zinc-blende GaP (space group F-43m), (110) surface | DFT (r2SCAN) | valence band maximum below the vacuum level 5.5 eV [experimental value: ionisation energy 5.98 eV (single crystal, (110) face, 1x1 surface)]